DFT results

crystal & space group & system & method & remark & result \\
\hline
MnFeB2 & Imm2 & - & HISS & doubtful: a missing or small moment may come from starting with too little spin, or none & density of states within about 0.2 eV of the Fermi level 0.133 states/eV per atom \\
niobium & Fddd, no. 70 & - & WC & - & density of states within about 0.2 eV of the Fermi level 1.105 states/eV per atom; mean Fermi velocity 5.647 10⁵ m/s \\
AlGa$_{4}$N$_{4}$As & I-4m2, no. 119 & - & HSE & - & density of states within about 0.2 eV of the Fermi level 0.052 states/eV per atom; shear modulus (Hill average) 76.57 GPa; Young's modulus (Hill average) 197.9 GPa; elastic constant C11 265.7 GPa; elastic constant C12 99.25 GPa; elastic constant C13 127.8 GPa \\
Al$_{2}$HfSi & Cmcm, no. 63 & - & HSE & doubtful: the k-mesh, or the interpolation on it, may be too coarse & density of states within about 0.2 eV of the Fermi level 0.274 states/eV per atom \\
HfSiC$_{2}$ & Pmn2$_{1}$, no. 31 & - & BLYP & - & density of states within about 0.2 eV of the Fermi level 0.158 states/eV per atom \\
Al$_{3}$PtTa$_{2}$ & P3m1, no. 156 & - & HSE & - & density of states within about 0.2 eV of the Fermi level 0.557 states/eV per atom \\
Pt$_{2}$B & P6$_{3}$/mmc, no. 194 & +0.75% biaxial strain in the (0001) plane & HSE & - & density of states within about 0.2 eV of the Fermi level 0.477 states/eV per atom; energy relative to the unstrained cell 1.544 meV/atom; mean in-plane stress, positive in tension 2.425 GPa \\
Ti$_{2}$Y$_{2}$GeSi & P4mm, no. 99 & - & SOGGA11 & - & density of states within about 0.2 eV of the Fermi level 0.997 states/eV per atom \\
SnIn$_{2}$Sb & R3m, no. 160 & - & HISS & - & density of states within about 0.2 eV of the Fermi level 0.373 states/eV per atom; mean Fermi velocity 9.077 10⁵ m/s \\
Ag$_{2}$Au$_{3}$ & Immm, no. 71 & - & r²SCAN & - & density of states within about 0.2 eV of the Fermi level 0.252 states/eV per atom \\
Cu$_{2}$TiMg & Fm-3m, no. 225 & - & r²SCAN & - & density of states within about 0.2 eV of the Fermi level 0.547 states/eV per atom; mean Fermi velocity 4.136 10⁵ m/s; shear modulus (Hill average) 58.93 GPa; Young's modulus (Hill average) 150.8 GPa; elastic constant C11 158.6 GPa; elastic constant C12 91.27 GPa \\
MgCuGa & P-62m & - & MS1 & - & density of states within about 0.2 eV of the Fermi level 0.321 states/eV per atom \\
InGaTi$_{4}$ & P-6m2, no. 187 & - & HSE & doubtful: the k-mesh, or the interpolation on it, may be too coarse & density of states within about 0.2 eV of the Fermi level 0.701 states/eV per atom \\
Pt$_{6}$MoAl & P4/mmm, no. 123 & - & TPSS & - & density of states within about 0.2 eV of the Fermi level 0.789 states/eV per atom \\
Mg$_{2}$SrSi$_{2}$ & I4/mmm, no. 139 & on the lattice of BaMg2Si2 & vdW-DF & - & density of states within about 0.2 eV of the Fermi level 0.245 states/eV per atom \\
rock-salt hafnium carbide & - & +1% biaxial strain in the (111) plane & LDA+SOC & - & density of states within about 0.2 eV of the Fermi level 0.143 states/eV per atom \\
MnFe2Co3 & P4/mmm & +2.4% biaxial strain in the (110) plane, other dimensions held & TM & - & density of states within about 0.2 eV of the Fermi level 0.245 states/eV per atom; spin polarisation near the Fermi level 49.27 %; largest spin moment on one atom 3.304 μB \\
PtTa & R-3m, no. 166 & - & HSE & - & density of states within about 0.2 eV of the Fermi level 0.605 states/eV per atom; mean Fermi velocity 6.551 10⁵ m/s \\
BaCaIrAgN & Imma & -0.5% biaxial strain in the (001) plane & HSE & - & density of states within about 0.2 eV of the Fermi level 0.374 states/eV per atom; energy relative to the unstrained cell 0.726 meV/atom; mean in-plane stress, positive in tension -1.057 GPa \\
TaWGeSi3 & P4mm & -0.8% biaxial strain in the (100) plane & HSE & - & density of states within about 0.2 eV of the Fermi level 0.185 states/eV per atom; energy relative to the unstrained cell 2.216 meV/atom; mean in-plane stress, positive in tension -3.064 GPa \\
AlCa$_{2}$N$_{4}$ & I4/mmm, no. 139 & - & r²SCAN+D3(BJ) & - & density of states within about 0.2 eV of the Fermi level 0.804 states/eV per atom \\
In$_{5}$CuCa & P4/mmm, no. 123 & - & r²SCAN+SOC & - & density of states within about 0.2 eV of the Fermi level 0.384 states/eV per atom \\
In$_{2}$SnS$_{2}$Te$_{2}$ & R3m, no. 160 & - & vdW-DF-cx & - & density of states within about 0.2 eV of the Fermi level 0.281 states/eV per atom \\
In$_{2}$FeZr$_{6}$ & P-62m, no. 189 & - & GGA-PBEsol & - & density of states within about 0.2 eV of the Fermi level 1.187 states/eV per atom; shear modulus (Hill average) 40.44 GPa; Young's modulus (Hill average) 107.7 GPa; elastic constant C11 165.0 GPa; elastic constant C12 87.46 GPa; elastic constant C13 73.39 GPa \\
BiNi$_{6}$V & P4/mmm, no. 123 & -2% biaxial strain in the (001) plane & WC & doubtful: the average over energy may be far from the value at the Fermi level itself, and can even change the other way & density of states within about 0.2 eV of the Fermi level 0.801 states/eV per atom \\
Ta$_{2}$P$_{3}$ & P-6m2, no. 187 & on the lattice of Mo2P3 & vdW-DF & - & density of states within about 0.2 eV of the Fermi level 0.666 states/eV per atom \\
CoMn & Pmma, no. 51 & at 2 GPa & HSE12 & - & density of states within about 0.2 eV of the Fermi level 0.388 states/eV per atom; mean Fermi velocity 6.514 10⁵ m/s \\
CaCu2In & Fm-3m & - & HSE & - & density of states within about 0.2 eV of the Fermi level 0.392 states/eV per atom; mean Fermi velocity 8.557 10⁵ m/s \\
Hf2Ge & I4/mcm & - & vdW-DF-C09 & - & density of states within about 0.2 eV of the Fermi level 0.411 states/eV per atom \\
GaZnPdRh & F-43m, no. 216 & - & GGA-PBEsol & - & density of states within about 0.2 eV of the Fermi level 0.462 states/eV per atom; mean Fermi velocity 5.105 10⁵ m/s; Drude plasma energy (mean over directions) 5.784 eV; resistivity times mean free path, ρλ (mean over directions) 10.97 10⁻¹⁶ Ω m² \\
Mn2FeIn & F-43m & on the lattice of Mn2FeAl & MS-B86bl & - & density of states within about 0.2 eV of the Fermi level 0.744 states/eV per atom; mean Fermi velocity 2.143 10⁵ m/s; spin polarisation near the Fermi level 24.99 %; largest spin moment on one atom 3.299 μB \\
GaInFeMn & Pmmm, no. 47 & -3% biaxial strain in the (010) plane & LDA & - & density of states within about 0.2 eV of the Fermi level 0.701 states/eV per atom; mean Fermi velocity 3.622 10⁵ m/s; spin polarisation near the Fermi level -21.11 %; largest spin moment on one atom 3.287 μB \\